First-principles data

compound	symmetry	system	theory	remark	result
ScGaO3	R32	-	r²SCAN	doubtful: it includes the strain energy of another functional's geometry	ΔHf -2.9 eV atom⁻¹
Ac2ZnSn	Fm-3m	-1% biaxial strain in the (001) plane	r²SCAN	-	cell volume per atom 32 Å³/atom
Ca2CuGe	Amm2	on the lattice of Ca2AgGe	GGA-PBEsol	-	mean NN distance 2.818 Å; mean Cu-site bond distance (CN = 9) 3.022 Å
BaSrScTaO6	P4/nmm	-	PW91	-	calculated bandgap energy 3.1 eV